WC gives the (100) surface of Pb4SnSe2Te3 [I4mm] (8.9 Å film) (remark: doubtful: it includes the strain energy of another functional's geometry) a specific surface energy of 0.37 J m-2. vdW-DF2 gives neutral V_As (site 3 of 4) in Te3As4 [C2/m] (calculated in a cell of 42 atoms) a near-Fermi-level density of states (DOS, window half-width ≈ 0.4 eV) of 0.288 states/eV per atom. r²SCAN predicts that the (010) face of Mg2Cu intermetallic [Fddd] (6.7 Å thin film) has a near-Fermi-level density of states (DOS, window half-width ≈ 0.2 eV) of 0.490 states/eV per atom. HSE12s predicts that the (11-20) surface of InAl3N2As2 [P3m1] (5.5 Å film) has a computed direct band gap of 1.429 eV. GGA-PBEsol gives the (11-20) surface of La2PtAl [R3m] (11.3 Å film) a specific surface energy of 1.18 J m-2. HSE gives PdCuTe4 (palladium copper telluride) [P2/m] a near-Fermi-level density of states (DOS, window half-width ≈ 0.4 eV) of 0.443 states/eV per atom. r²SCAN gives vanadium incorporated on the Ti sublattice in L21 TiCu2Al (dopant: V, 12.5%) a lattice parameter a of 5.975 Å, an average distance from the dopant site to its 8 nearest neighbors of 2.603 Å and a relative variation of the volume per atom of -0.253 %. r²SCAN predicts that the (110) face of SrTl intermetallic [Pm-3m] (11.4 Å thin film) has a mean nearest-neighbour (NN) spacing of 3.454 Å, a film thickness (nucleus to nucleus) of 8.823 Å and a separation of the closest pair of atoms of 3.412 Å.